Calculated properties

- gas-phase dissociation WCl5(NHMe2) → WCl4(NHMe2) + Cl: ωB97M-V//ωB97X-D3(BJ) (remark: not checked against measurements) ΔE_diss(0 K) 2.59 eV
- Cl atom loss from gaseous NCl₂Br to form NClBr: ωB97M-V//ωB97X-D3(BJ) (remark: not checked against measurements) ΔE_diss(0 K) 1.55 eV
- the gas-phase dissociation 1-C6H12 → CH3CH2CHCH2CHCH2 + H, parent molecule: 1-hexene: PBE0-D3(BJ)//ωB97X-D3(BJ) (remark: not checked against measurements) ΔE_diss(0 K) 4.04 eV
- gas-phase dissociation InH(OMe)2 → In(OMe)2 + H: PBE0-D3(BJ)//ωB97X-D3(BJ) (remark: not checked against measurements) ΔE_diss(0 K) 2.70 eV
- gas-phase dissociation IrCp(CO)(OH2) → IrCp(CO) + H2O: ωB97M-V//ωB97X-D3(BJ) (remark: not checked against measurements; a ground state's spin is unsure) ΔE_diss(0 K) 0.84 eV
- gas-phase dissociation TiF4(OMe2) → TiF4 + Me2O: ωB97M-V//ωB97X-D3(BJ) (remark: not checked against measurements) ΔE_diss(0 K) 0.64 eV
- cleavage of the BCl₂–SiH₃O bond in gas-phase BCl₂(OSiH₃): ωB97M-V//ωB97X-D3(BJ) (remark: not checked against measurements) ΔE_diss(0 K) 6.46 eV
- the gas-phase dissociation BrCl → Br + Cl: ωB97M-V//ωB97X-D3(BJ) (remark: not checked against measurements) ΔE_diss(0 K) 2.16 eV